First-principles data

PBE0 gives KTlInF7 (Amm2) (remark: doubtful: it includes the strain energy of another functional's geometry) an energy of mixing ΔE_mix (reference states: KTl2F7 and KIn2F7, both in space group Cmmm) of 4.275 meV per atom.

HSE06+D3 predicts that a two-dimensional crystal of Hf3S2Se3Te (Cm) (1 ML) has a cleavage energy of 0.2 J m-2.

r²SCAN gives LaFeAl4 (Pmma) a lattice parameter along the a axis of 7.678 Å, a lattice parameter b of 4.069 Å, a length of lattice vector c of 7.016 Å, a ρ of 4.587 g/cm^3, a mean nearest-neighbour (NN) spacing of 2.553 Å and a shortest interatomic distance of 2.311 Å.

r²SCAN predicts that the (110) surface of Co3Cu4 (Imm2) (10.1 Å film) has a specific surface energy of 1.8 J m-2.

r2SCAN+D3(BJ)-ATM gives a substitutional Ta impurity (Ta_Pd) in face-centered cubic Pd (6.25% Ta substitution) a near-Fermi-level density of states (DOS, window half-width ≈ 0.4 eV) of 1.151 states/eV per atom.

HSE06 gives the (100) surface plane of Cs2ZnSnTe4 (I-42m) (13.5 Å thick film) a specific surface energy of 0.1 J m-2.

r²SCAN predicts that Sc4P3Te (P63/mmc) has an E_form of -1.7 eV per atom.

PET-OMat-S (machine-learned potential) gives Zr3TiCo4Ge4 (Cm) a transverse acoustic velocity vT in polycrystalline form of 2.854 km s⁻¹ and an elastic Debye temperature θD of 380.9 K.